Calculated properties

TASK on r2SCAN+rVV10 geometries predicts that 2H-WS2 (P63/mmc) substitutionally doped with vanadium to 7.7×10²⁰ cm⁻³ (4.17% of the tungsten sites) (ordered uncharged dopants in a bulk layered crystal, r2SCAN+rVV10-optimized lattice of the undoped material, spin-orbit effects ignored) (remark: the same calculation in HSE06 missed its lab check) has a calculated carrier-induced bandgap shift at matched hole density (undoped host, uniform neutralising background) of 0.005 eV, a hole effective mass from the plasma frequency (undoped host in jellium, same p) of 0.761 m_0 and a bare plasma frequency ωp of the pristine host at equal hole density in a uniform neutralising background of 1.18 eV.

r2SCAN with semicore states predicts that a Zn atom (bonded to 4 O at 1.96 to 2.12 Å) in amorphous multicomponent oxide with In, Ga and Zn cations in a mole ratio of 2:1:1 (quenched structure 6, no defects) (remark: such values missed their lab check; a learned potential made the glass) has a ⁶⁷Zn quadrupole coupling constant (C_Q) of -24.6 MHz.

RPBE//r2SCAN+rVV10 gives the etch step (*Si)2(*SiCl)GeCl + HCl(g) → (*Si)2GeCl2 + *SiHCl (HCl breaking the Ge-Si dimer bond; Ge in place of the reacting Si atom) on Si(100)-(2×1):Cl with one Cl on each dimer atom (lateral cell area of 1.18 nm²) (remark: not checked against measurements) an E_ads before reaction (negative = bound) of 0.03 eV and a reaction energy from the separated reactants to the product of 1.19 eV.

r2SCAN+rVV10//rev-vdW-DF2 gives the (112) facet of tetragonal WSi2, Si-terminated, with adsorbed C6H6 (simulation cell of 1.24 nm² in the surface plane) (remark: not checked against measurements) an average binding energy per adsorbate at 0.8 per nm², with negative meaning bound of -1.11 eV and an average binding energy per adsorbate at 1.6 per nm², with negative meaning bound of -0.99 eV.